{"compound": "hexagonal CdNa2Sn", "space_group": "P63/mmc, #194", "method": "r2SCAN+rVV10", "net moment [μB per atom]": 0.00}
{"compound": "monoclinic BrFGe", "space_group": "P21, #4", "method": "r2SCAN+rVV10", "net moment [μB per atom]": 0.00}
{"compound": "tetragonal BeGa2Mo", "space_group": "I4/mmm, #139", "method": "r2SCAN", "energy of formation [eV per atom]": -0.18}
{"compound": "Zr5Hg3Cd", "space_group": "I4mm", "method": "a learned potential, quasi-harmonic to first order, on a structure that the potential relaxed and DFT didn't", "thermal expansion along c at 300 K by a learned potential [10⁻⁶/K]": 2.6}
{"compound": "Rb2AgSbCl6", "space_group": "I4/m", "method": "r2SCAN+rVV10", "hole mass in the heaviest direction [mₑ]": 0.81, "holes' distance to the next band at their edge [eV]": 1.17, "electrons' least distance to the next band, among the states near their edge [eV]": 1.44, "holes' least distance to the next band, among the states near their edge [eV]": 1.02, "greatest mass of either carrier in any direction [mₑ]": 0.81, "greater of the two carriers' density-of-states masses [mₑ]": 1.24}
{"compound": "rhombohedral thallous chlorate", "space_group": "R3m, #160", "method": "r2SCAN", "density [g/cm³]": 5.59, "energy above competing phases [meV/atom]": 174, "cohesive energy [eV/atom]": 2.72, "experimental value": "density 5.5 g/cm³ (trigonal)"}
{"compound": "trigonal AlH3Li4O2", "space_group": "P-3m1, #164", "method": "r2SCAN+D4", "calculated band gap [eV]": 4.71}
{"compound": "tetragonal P3Rb2Rh4", "space_group": "I4/mmm, #139", "method": "r2SCAN", "highest vibration at Γ, without the longitudinal shift [cm⁻¹]": 396, "lowest optical vibration [cm⁻¹]": 44, "frequency of Rb in step with its own copies [cm⁻¹]": 71}
{"compound": "tetragonal AlGaLi4Mg2", "space_group": "P-4m2, #115", "method": "PBEsol", "phonon-limited resistivity at 300 K along the best direction [μΩ cm]": 8.78, "ratio of the highest to the lowest resistivity by direction": 1.16, "resistivity at 300 K of a square wire 8 nm wide [μΩ cm]": 22.8, "product of density and phonon-limited resistivity at 300 K [μΩ cm g/cm³]": 18.7}
{"compound": "monoclinic KS2Sb", "space_group": "C2/c, #15", "system": "temperature: 300", "method": "Boltzmann equation in PET-MAD, on a structure that the potential relaxed and DFT didn't", "share of the lattice thermal conductivity that is tunnelling between modes at 300 K by the Boltzmann equation in a learned potential [%]": 14, "share of the heat-carrying phonons' scattering that is by four-phonon collisions at 300 K by the Boltzmann equation in a learned potential [%]": 11, "free path beyond which half of the heat is carried at 300 K by the Boltzmann equation in a learned potential [nm]": 9.8}
{"compound": "AlPBr5Cl3", "space_group": "R3", "method": "r2SCAN+D4", "field gradient Vzz at Cl [10²¹ V/m²]": 32.53, "asymmetry η of the gradient at Cl": 0.02, "quadrupole resonance frequency of ³⁵Cl [MHz]": 32.13, "quadrupole coupling of ³⁵Cl [MHz]": 64.26}
{"compound": "NaCo(CO3)2", "space_group": "P-31c", "method": "r2SCAN", "volume [Å³ per atom]": 9.7}